Calculated properties

With r2SCAN+U+rVV10, we obtain for KTl2CrCl6 in No. 14 an avg. spin mag. moment per Cr (own + induced) of 3 Bohr magnetons.
Calculations on Cs3Hg2MnCl9 in R-3m with r2SCAN+U+rVV10 yield an avg. spin mag. moment per Mn (own + induced) of 5 Bohr magnetons.
Calculations on CsUIrO6 in No. 74 with DFT-r2SCAN yield an avg. spin mag. moment per Ir (own + induced) of 0.87 Bohr magnetons.
With DFT-r2SCAN, we obtain for SrMgRu2O8 in P-3m1 an avg. spin mag. moment per Ru (own + induced) of 2 Bohr magnetons.
With r2SCAN+U, we obtain for CuMgPt2O6 in Cmmm an avg. spin mag. moment per Cu (own + induced) of 1 Bohr magnetons.
With r2SCAN+U, we obtain for NiPdV2O8 in No. 164 an avg. spin mag. moment per Ni (own + induced) of 2 Bohr magnetons.
With DFT-r2SCAN, we obtain for MgPdIr2O6 in Cmmm an avg. spin mag. moment per Ir (own + induced) of 0.84 Bohr magnetons.
Calculations on Ta2V3Co in No. 166 with DFT-r2SCAN yield an avg. spin mag. moment per Co (own + induced) of 1.52 Bohr magnetons.
With r2SCAN+U, we obtain for Co2PaReO8 in No. 65 an avg. spin mag. moment per Co (own + induced) of 3 Bohr magnetons.
Calculations on RbEuPSe4 in No. 11 with r2SCAN+U yield an avg. spin mag. moment per Eu (own + induced) of 6.97 Bohr magnetons.
With r2SCAN+U, we obtain for NiRhF6 in No. 148 an avg. spin mag. moment per Ni (own + induced) of 2 Bohr magnetons and an avg. spin mag. moment per Rh (own + induced) of 1 Bohr magnetons.
Calculations on CuPdRh2O6 in No. 65 with DFT-r2SCAN yield an avg. spin mag. moment per Cu (own + induced) of 0.98 Bohr magnetons and an avg. spin mag. moment per Rh (own + induced) of 0.80 Bohr magnetons.